Calculated properties

HCOOH* → HCOO* + H* on Ru(0001) precovered with 5.9 CO/nm², 1.02 nm² of surface per periodic cell
functional: r2SCAN+rVV10//rev-vdW-DF2
remark: the same calculation in rev-vdW-DF2 missed its lab check on clean surfaces' barriers; any barrier to entering the layer is left out
apparent activation barrier, referenced to the gas-phase reactant: -0.75 eV

H abstraction step Rh(N,N′-dimethylacetamidinate)(CO)2* → Rh(CH3NC(CH3)NCH2)(CO)2* + H* on rhodium(111) at a CH3 precoverage of 6.4 nm⁻², 1.57 nm² cell, Me-amd: N,N'-dimethylacetamidinate
functional: RPBE//rev-vdW-DF2
remark: any barrier to entering the layer is left out
apparent activation barrier, referenced to the gas-phase reactant: 1.43 eV

bond scission step Si3H8* → SiH3SiH2SiH2* + H* on the Ni/Si-terminated (111) facet of NiSi at an initial coverage of 6.9 Cl* per nm², 1.16 nm² of surface per periodic cell
functional: rev-vdW-DF2
remark: this method missed its lab check on clean surfaces' barriers; any barrier to entering the layer is left out
apparent activation barrier, referenced to the gas-phase reactant: -0.26 eV

CH3CH2I* → C2H5* + I* on Cp-precovered Ir(111) (1.9 Cp/nm²), 1.61 nm² of surface per periodic cell
functional: rev-vdW-DF2
remark: this method missed its lab check on clean surfaces' barriers; the layer has a lower arrangement that the search missed; any barrier to entering the layer is left out; further bonds break past the saddle
apparent activation barrier, referenced to the gas-phase reactant: -0.64 eV